a-InGaZnO (In:Ga:Zn = 2:1:3), O atom (neighbours Zn at 2.04 Å (which has 5 O), In at 2.07 Å (4 O), In at 2.12 Å (5 O), Zn at 2.14 Å (5 O); 2.73 Å from the defect) at an O vacancy (charge 0; the missing O was bonded to 2 In and 1 Zn; nearest metals In at 1.7 Å, In at 2.2 Å, Zn at 2.4 Å, In at 3.0 Å and In at 3.1 Å), 1 eV broadening, energy scale calibrated to ZnO's measured peak by LAK with a full core hole on r2SCAN geometries (remark: such values missed their lab check; a learned potential made the glass) → leading-edge position of the O K-edge XAS at σ_abs = 0.25 Mb 531.04 eV, centroid energy of the O K-edge absorption spectrum between 528 and 548 eV 538.40 eV, O K-edge XANES peak energy (peak 1 of 4) 533.3 eV, O K-edge XAS peak position (peak 2 of 4) 535.6 eV, hν at O K-edge XAS peak 3 of 4 538.1 eV, energy of the 4th of 4 peaks in the oxygen K-edge X-ray absorption spectrum 542.5 eV
amorphous In-Ga oxide (In:Ga = 2:1), O atom (neighbours Ga at 1.89 Å (which has 5 O), Ga at 1.90 Å (4 O), In at 2.18 Å (5 O)), defect-free, quenched sample 1, 1 eV broadening, energy scale calibrated to ZnO's measured peak by r2SCAN with half a core hole (remark: such values missed their lab check; a learned potential made the glass) → leading-edge position of the O K-edge XAS at σ_abs = 0.25 Mb 532.06 eV, centroid energy of the O K-edge absorption spectrum between 528 and 548 eV 538.98 eV, O K-edge XANES peak energy (peak 1 of 3) 534.6 eV, O K-edge XAS peak position (peak 2 of 3) 538.7 eV, hν at O K-edge XAS peak 3 of 3 546.0 eV
amorphous In-Ga-O with In:Ga = 1:1, O atom (neighbours Ga at 1.87 Å (which has 4 O), In at 2.00 Å (4 O), In at 2.25 Å (5 O); 2.16 Å from the defect) at an O vacancy (charge +2; the missing O was bonded to 3 In and 1 Ga; nearest metals In at 2.3 Å, Ga at 2.4 Å, In at 2.6 Å, In at 2.8 Å and In at 3.8 Å), 1 eV broadening, energy scale calibrated to ZnO's measured peak by r2SCAN with a full core hole (remark: such values missed their lab check; a learned potential made the glass) → leading-edge position of the O K-edge XAS at σ_abs = 0.25 Mb 530.68 eV, centroid energy of the O K-edge absorption spectrum between 528 and 548 eV 538.29 eV, O K-edge XANES peak energy (peak 1 of 5) 531.0 eV, O K-edge XAS peak position (peak 2 of 5) 533.1 eV, hν at O K-edge XAS peak 3 of 5 535.0 eV, energy of the 4th of 5 peaks in the oxygen K-edge X-ray absorption spectrum 539.6 eV
amorphous Ga-Zn-O with Ga:Zn = 1:2, O atom (neighbours Ga at 1.83 Å (which has 4 O), Ga at 1.84 Å (4 O), Zn at 2.13 Å (4 O); 3.5 Å from the defect) at an O vacancy (charge +2; the missing O was bonded to 1 Ga and 2 Zn; nearest metals Ga at 1.9 Å, Zn at 2.6 Å, Zn at 3.0 Å, Ga at 3.0 Å and Zn at 3.6 Å), 1 eV broadening, energy scale calibrated to ZnO's measured peak by LAK with a full core hole on r2SCAN geometries (remark: such values missed their lab check; a learned potential made the glass) → leading-edge position of the O K-edge XAS at σ_abs = 0.25 Mb 532.11 eV, centroid energy of the O K-edge absorption spectrum between 528 and 548 eV 538.50 eV, O K-edge XANES peak energy (peak 1 of 4) 534.1 eV, O K-edge XAS peak position (peak 2 of 4) 535.8 eV, hν at O K-edge XAS peak 3 of 4 540.0 eV, energy of the 4th of 4 peaks in the oxygen K-edge X-ray absorption spectrum 541.5 eV
am-In2O3, O atom (neighbours In at 2.08 Å (which has 5 O), In at 2.16 Å (5 O), In at 2.23 Å (5 O), In at 2.24 Å (4 O); 2.61 Å from the defect) at an O vacancy (charge 0; the missing O was bonded to 4 In; nearest metals In at 1.7 Å, In at 2.0 Å, In at 2.3 Å, In at 2.7 Å and In at 3.4 Å), 1 eV broadening, energy scale calibrated to ZnO's measured peak by r2SCAN with a full core hole (remark: such values missed their lab check; a learned potential made the glass) → leading-edge position of the O K-edge XAS at σ_abs = 0.25 Mb 531.47 eV, centroid energy of the O K-edge absorption spectrum between 528 and 548 eV 538.51 eV, O K-edge XANES peak energy (peak 1 of 4) 532.9 eV, O K-edge XAS peak position (peak 2 of 4) 535.9 eV, hν at O K-edge XAS peak 3 of 4 539.8 eV, energy of the 4th of 4 peaks in the oxygen K-edge X-ray absorption spectrum 545.7 eV
amorphous In-Ga-Zn oxide (In:Ga:Zn = 4:1:1), O atom (neighbours Zn at 2.08 Å (which has 5 O), In at 2.10 Å (6 O), In at 2.14 Å (6 O), In at 2.30 Å (6 O)), defect-free, quenched sample 5, 1 eV broadening, energy scale calibrated to ZnO's measured peak by r2SCAN with half a core hole (remark: such values missed their lab check; a learned potential made the glass) → leading-edge position of the O K-edge XAS at σ_abs = 0.25 Mb 531.57 eV, centroid energy of the O K-edge absorption spectrum between 528 and 548 eV 538.38 eV, O K-edge XANES peak energy (peak 1 of 2) 533.8 eV, O K-edge XAS peak position (peak 2 of 2) 538.7 eV
amorphous In-Ga oxide (In:Ga = 1:2), O atom (neighbours Ga at 1.86 Å (which has 4 O), In at 2.09 Å (5 O), Ga at 2.12 Å (5 O), In at 2.26 Å (6 O)), defect-free, quenched sample 4, 1 eV broadening, energy scale calibrated to ZnO's measured peak by r2SCAN with a full core hole (remark: such values missed their lab check; a learned potential made the glass) → leading-edge position of the O K-edge XAS at σ_abs = 0.25 Mb 532.21 eV, centroid energy of the O K-edge absorption spectrum between 528 and 548 eV 538.82 eV, O K-edge XANES peak energy (peak 1 of 4) 533.6 eV, O K-edge XAS peak position (peak 2 of 4) 536.8 eV, hν at O K-edge XAS peak 3 of 4 539.7 eV, energy of the 4th of 4 peaks in the oxygen K-edge X-ray absorption spectrum 546.4 eV
a-InGaZnO4 (cooling rate 3 K/ps), O atom (neighbours Ga at 1.84 Å (which has 4 O), Ga at 1.86 Å (4 O), In at 2.16 Å (5 O)), defect-free, quenched sample 6, 1 eV broadening, energy scale calibrated to ZnO's measured peak by r2SCAN with a full core hole (remark: such values missed their lab check; a learned potential made the glass) → leading-edge position of the O K-edge XAS at σ_abs = 0.25 Mb 532.52 eV, centroid energy of the O K-edge absorption spectrum between 528 and 548 eV 538.76 eV, O K-edge XANES peak energy (peak 1 of 3) 533.9 eV, O K-edge XAS peak position (peak 2 of 3) 539.2 eV, hν at O K-edge XAS peak 3 of 3 543.4 eV
amorphous In-Zn-O with In:Zn = 5:1, random O atom, defect-free by r2SCAN with half a core hole (remark: such values missed their lab check; a learned potential made the glass) → average O K-edge XAS onset for the 16 atoms with 3 In and 1 Zn nearest neighbors (σ_abs = 0.25 Mb, 1 eV broadening, calibrated against the measured peak of ZnO) 531.49 eV, O K-edge XAS onset energy averaged over the 18 sites coordinated by 4 In (at a cross section of 0.25 Mb, broadened by 1 eV, aligned to the experimental ZnO peak) 531.42 eV, spectral center of mass of the oxygen K-edge XAS within 528–548 eV, after 1 eV broadening and alignment to the measured ZnO peak, mean over 56 sites 538.38 eV, center of gravity of the O K-edge absorption spectrum between 528 and 548 eV (broadened by 1 eV, calibrated against the measured peak of ZnO, lowest of 56 sites) 537.79 eV, highest of 56 site-resolved oxygen K-edge absorption centroids (taken from 528 to 548 eV, spectra broadened by 1 eV and calibrated to the experimental ZnO peak) 538.91 eV, 1σ scatter in the centre of gravity of the oxygen K-edge absorption among 56 sites 0.26 eV
a-InGaZnO (In:Ga:Zn = 1:3:6), O atom (neighbours Ga at 1.84 Å (which has 4 O), Zn at 1.95 Å (4 O), Zn at 1.97 Å (5 O), Zn at 2.35 Å (5 O)), defect-free, quenched sample 5, 1 eV broadening, energy scale calibrated to ZnO's measured peak by r2SCAN with half a core hole (remark: such values missed their lab check; a learned potential made the glass) → leading-edge position of the O K-edge XAS at σ_abs = 0.25 Mb 532.67 eV, centroid energy of the O K-edge absorption spectrum between 528 and 548 eV 538.76 eV, O K-edge XANES peak energy (peak 1 of 3) 536.1 eV, O K-edge XAS peak position (peak 2 of 3) 542.4 eV, hν at O K-edge XAS peak 3 of 3 545.8 eV
amorphous Ga-Zn oxide (Ga:Zn = 5:1), O atom (neighbours Ga at 1.84 Å (which has 4 O), Ga at 1.86 Å (4 O), Zn at 1.99 Å (4 O)), defect-free, quenched sample 4, 1 eV broadening, energy scale calibrated to ZnO's measured peak by r2SCAN with half a core hole (remark: such values missed their lab check; a learned potential made the glass) → leading-edge position of the O K-edge XAS at σ_abs = 0.25 Mb 533.08 eV, centroid energy of the O K-edge absorption spectrum between 528 and 548 eV 539.19 eV, O K-edge XANES peak energy (peak 1 of 4) 535.7 eV, O K-edge XAS peak position (peak 2 of 4) 537.4 eV, hν at O K-edge XAS peak 3 of 4 544.1 eV, energy of the 4th of 4 peaks in the oxygen K-edge X-ray absorption spectrum 546.6 eV
amorphous In-Ga-Zn oxide (In:Ga:Zn = 1:3:2), O atom (neighbours Ga at 1.88 Å (which has 4 O), Ga at 2.00 Å (4 O), Zn at 2.12 Å (5 O), In at 2.29 Å (5 O)), defect-free, quenched sample 6, 1 eV broadening, energy scale calibrated to ZnO's measured peak by r2SCAN with half a core hole (remark: such values missed their lab check; a learned potential made the glass) → leading-edge position of the O K-edge XAS at σ_abs = 0.25 Mb 532.40 eV, centroid energy of the O K-edge absorption spectrum between 528 and 548 eV 538.70 eV, O K-edge XANES peak energy (peak 1 of 2) 536.6 eV, O K-edge XAS peak position (peak 2 of 2) 539.3 eV
a-InGaZnO (In:Ga:Zn = 1:1:2), O atom (of a hydroxyl; neighbours Ga at 1.90 Å (which has 4 O), Zn at 2.07 Å (5 O); H at 0.978 Å; 0.98 Å from the defect) at interstitial H (charge +1; as a hydroxyl; nearest metals Ga at 2.4 Å, Zn at 2.6 Å, Zn at 2.8 Å, Ga at 2.8 Å and In at 3.0 Å), 1 eV broadening, energy scale calibrated to ZnO's measured peak by r2SCAN with a full core hole (remark: such values missed their lab check; a learned potential made the glass) → leading-edge position of the O K-edge XAS at σ_abs = 0.25 Mb 534.06 eV, centroid energy of the O K-edge absorption spectrum between 528 and 548 eV 539.12 eV, oxygen K-shell absorption peak energy Ep (only peak) 537.2 eV
amorphous In-Ga-O with In:Ga = 1:5, O atom (neighbours Ga at 1.85 Å (which has 4 O), Ga at 1.90 Å (5 O), In at 2.10 Å (6 O); 2.37 Å from the defect) at an O vacancy (charge +2; the missing O was bonded to 1 In and 2 Ga; nearest metals In at 2.3 Å, Ga at 2.5 Å, Ga at 2.9 Å, Ga at 3.1 Å and Ga at 3.3 Å), 1 eV broadening, energy scale calibrated to ZnO's measured peak by LAK with a full core hole on r2SCAN geometries (remark: such values missed their lab check; a learned potential made the glass; includes a lasting rearrangement of the glass) → leading-edge position of the O K-edge XAS at σ_abs = 0.25 Mb 532.01 eV, centroid energy of the O K-edge absorption spectrum between 528 and 548 eV 538.95 eV, O K-edge XANES peak energy (peak 1 of 5) 533.6 eV, O K-edge XAS peak position (peak 2 of 5) 534.9 eV, hν at O K-edge XAS peak 3 of 5 537.5 eV, energy of the 4th of 5 peaks in the oxygen K-edge X-ray absorption spectrum 539.6 eV
amorphous Ga-Zn-O with Ga:Zn = 1:5, O atom (neighbours Zn at 1.79 Å (which has 3 O), Zn at 1.91 Å (4 O), Zn at 1.91 Å (4 O); 3.02 Å from the defect) at an O vacancy (charge 0; the missing O was bonded to 1 Ga and 2 Zn; nearest metals Ga at 1.5 Å, Zn at 1.5 Å, Zn at 2.2 Å, Zn at 3.2 Å and Zn at 3.6 Å), 1 eV broadening, energy scale calibrated to ZnO's measured peak by r2SCAN with a full core hole (remark: such values missed their lab check; a learned potential made the glass) → leading-edge position of the O K-edge XAS at σ_abs = 0.25 Mb 531.38 eV, centroid energy of the O K-edge absorption spectrum between 528 and 548 eV 538.92 eV, O K-edge XANES peak energy (peak 1 of 4) 534.3 eV, O K-edge XAS peak position (peak 2 of 4) 536.7 eV, hν at O K-edge XAS peak 3 of 4 544.8 eV, energy of the 4th of 4 peaks in the oxygen K-edge X-ray absorption spectrum 546.9 eV
amorphous In-Zn-O with In:Zn = 1:2, O atom (neighbours Zn at 1.89 Å (which has 4 O), In at 2.06 Å (6 O), In at 2.09 Å (6 O)), defect-free, quenched sample 5, 1 eV broadening, energy scale calibrated to ZnO's measured peak by r2SCAN with a full core hole (remark: such values missed their lab check; a learned potential made the glass) → leading-edge position of the O K-edge XAS at σ_abs = 0.25 Mb 531.39 eV, centroid energy of the O K-edge absorption spectrum between 528 and 548 eV 538.70 eV, O K-edge XANES peak energy (peak 1 of 3) 532.8 eV, O K-edge XAS peak position (peak 2 of 3) 537.8 eV, hν at O K-edge XAS peak 3 of 3 545.6 eV
amorphous In-Ga-O with In:Ga = 3:1, O atom (neighbours Ga at 1.93 Å (which has 6 O), Ga at 1.94 Å (5 O), In at 2.04 Å (5 O)), defect-free, quenched sample 5, 1 eV broadening, energy scale calibrated to ZnO's measured peak by r2SCAN with half a core hole (remark: such values missed their lab check; a learned potential made the glass) → leading-edge position of the O K-edge XAS at σ_abs = 0.25 Mb 531.89 eV, centroid energy of the O K-edge absorption spectrum between 528 and 548 eV 539.02 eV, O K-edge XANES peak energy (peak 1 of 2) 534.6 eV, O K-edge XAS peak position (peak 2 of 2) 540.0 eV
amorphous Ga-Zn-O with Ga:Zn = 1:1, O atom (neighbours Ga at 1.87 Å (which has 4 O), Ga at 1.93 Å (3 O), Zn at 2.10 Å (4 O); 2.94 Å from the defect) at an O vacancy (charge 0; the missing O was bonded to 2 Ga and 1 Zn; nearest metals Ga at 1.2 Å, Ga at 1.6 Å, Zn at 2.1 Å, Zn at 2.8 Å and Ga at 3.2 Å), 1 eV broadening, energy scale calibrated to ZnO's measured peak by r2SCAN with a full core hole (remark: such values missed their lab check; a learned potential made the glass) → leading-edge position of the O K-edge XAS at σ_abs = 0.25 Mb 532.25 eV, centroid energy of the O K-edge absorption spectrum between 528 and 548 eV 538.46 eV, O K-edge XANES peak energy (peak 1 of 3) 534.7 eV, O K-edge XAS peak position (peak 2 of 3) 537.7 eV, hν at O K-edge XAS peak 3 of 3 539.5 eV
am-Ga2O3, O atom (neighbours Ga at 1.88 Å (which has 4 O), Ga at 1.90 Å (4 O), Ga at 1.94 Å (4 O); 2.56 Å from the defect) at an O vacancy (charge 0; the missing O was bonded to 3 Ga; nearest metals Ga at 1.4 Å, Ga at 1.8 Å, Ga at 2.2 Å, Ga at 2.8 Å and Ga at 3.0 Å), 1 eV broadening, energy scale calibrated to ZnO's measured peak by LAK with a full core hole on r2SCAN geometries (remark: such values missed their lab check; a learned potential made the glass) → leading-edge position of the O K-edge XAS at σ_abs = 0.25 Mb 532.78 eV, centroid energy of the O K-edge absorption spectrum between 528 and 548 eV 538.77 eV, O K-edge XANES peak energy (peak 1 of 4) 534.5 eV, O K-edge XAS peak position (peak 2 of 4) 537.8 eV, hν at O K-edge XAS peak 3 of 4 539.2 eV, energy of the 4th of 4 peaks in the oxygen K-edge X-ray absorption spectrum 542.6 eV
a-InGaZnO (In:Ga:Zn = 3:2:1), mean spectrum of 8 random O atoms, defect-free, quenched sample 2, 1 eV broadening, energy scale calibrated to ZnO's measured peak by r2SCAN with half a core hole (remark: such values missed their lab check; a learned potential made the glass) → leading-edge position of the O K-edge XAS at σ_abs = 0.25 Mb 531.56 eV, centroid energy of the O K-edge absorption spectrum between 528 and 548 eV 538.62 eV, O K-edge XANES peak energy (peak 1 of 2) 534.4 eV, O K-edge XAS peak position (peak 2 of 2) 538.3 eV
amorphous In-Zn-O with In:Zn = 2:1, O atom (neighbours Zn at 2.18 Å (which has 4 O), In at 2.21 Å (6 O), In at 2.23 Å (5 O), In at 2.28 Å (6 O)), defect-free, quenched sample 5, 1 eV broadening, energy scale calibrated to ZnO's measured peak by r2SCAN with half a core hole (remark: such values missed their lab check; a learned potential made the glass) → leading-edge position of the O K-edge XAS at σ_abs = 0.25 Mb 530.91 eV, centroid energy of the O K-edge absorption spectrum between 528 and 548 eV 538.21 eV, O K-edge XANES peak energy (peak 1 of 2) 533.1 eV, O K-edge XAS peak position (peak 2 of 2) 538.0 eV
amorphous In-Ga-Zn oxide (In:Ga:Zn = 1:4:1), O atom (neighbours Ga at 1.87 Å (which has 4 O), Ga at 1.89 Å (5 O), Ga at 2.14 Å (6 O)), defect-free, quenched sample 6, 1 eV broadening, energy scale calibrated to ZnO's measured peak by LAK with a full core hole on r2SCAN geometries (remark: such values missed their lab check; a learned potential made the glass) → leading-edge position of the O K-edge XAS at σ_abs = 0.25 Mb 531.81 eV, centroid energy of the O K-edge absorption spectrum between 528 and 548 eV 538.60 eV, O K-edge XANES peak energy (peak 1 of 3) 533.7 eV, O K-edge XAS peak position (peak 2 of 3) 539.3 eV, hν at O K-edge XAS peak 3 of 3 546.6 eV
a-InGaZnO (In:Ga:Zn = 2:1:1), O atom (neighbours In at 2.04 Å (which has 4 O), In at 2.12 Å (5 O), In at 2.21 Å (6 O), In at 2.35 Å (6 O)), defect-free, quenched sample 6, 1 eV broadening, energy scale calibrated to ZnO's measured peak by r2SCAN with half a core hole (remark: such values missed their lab check; a learned potential made the glass) → leading-edge position of the O K-edge XAS at σ_abs = 0.25 Mb 531.33 eV, centroid energy of the O K-edge absorption spectrum between 528 and 548 eV 538.47 eV, O K-edge XANES peak energy (peak 1 of 2) 533.8 eV, O K-edge XAS peak position (peak 2 of 2) 538.3 eV
amorphous In-Ga-Zn oxide (In:Ga:Zn = 2:3:1), O atom (neighbours Ga at 1.83 Å (which has 4 O), Zn at 1.89 Å (5 O), In at 2.16 Å (5 O); 2.97 Å from the defect) at an O vacancy (charge 0; the missing O was bonded to 2 In and 1 Ga; nearest metals Ga at 1.5 Å, In at 2.4 Å, In at 2.5 Å, Zn at 2.9 Å and Ga at 2.9 Å), 1 eV broadening, energy scale calibrated to ZnO's measured peak by r2SCAN with half a core hole (remark: such values missed their lab check; a learned potential made the glass) → leading-edge position of the O K-edge XAS at σ_abs = 0.25 Mb 531.92 eV, centroid energy of the O K-edge absorption spectrum between 528 and 548 eV 538.62 eV, O K-edge XANES peak energy (peak 1 of 3) 535.5 eV, O K-edge XAS peak position (peak 2 of 3) 537.6 eV, hν at O K-edge XAS peak 3 of 3 540.0 eV
amorphous In-Zn-O with In:Zn = 1:5, mean spectrum of 8 random O atoms, defect-free, quenched sample 2, 1 eV broadening, energy scale calibrated to ZnO's measured peak by r2SCAN with half a core hole (remark: such values missed their lab check; a learned potential made the glass) → leading-edge position of the O K-edge XAS at σ_abs = 0.25 Mb 531.54 eV, centroid energy of the O K-edge absorption spectrum between 528 and 548 eV 538.75 eV, O K-edge XANES peak energy (peak 1 of 2) 534.4 eV, O K-edge XAS peak position (peak 2 of 2) 537.0 eV
a-InGaZnO (In:Ga:Zn = 3:1:1), O atom (neighbours Ga at 1.87 Å (which has 5 O), In at 2.03 Å (5 O), In at 2.03 Å (6 O)), defect-free, quenched sample 7, 1 eV broadening, energy scale calibrated to ZnO's measured peak by r2SCAN with half a core hole (remark: such values missed their lab check; a learned potential made the glass) → leading-edge position of the O K-edge XAS at σ_abs = 0.25 Mb 531.64 eV, centroid energy of the O K-edge absorption spectrum between 528 and 548 eV 539.14 eV, O K-edge XANES peak energy (peak 1 of 4) 533.6 eV, O K-edge XAS peak position (peak 2 of 4) 536.8 eV, hν at O K-edge XAS peak 3 of 4 540.6 eV, energy of the 4th of 4 peaks in the oxygen K-edge X-ray absorption spectrum 546.3 eV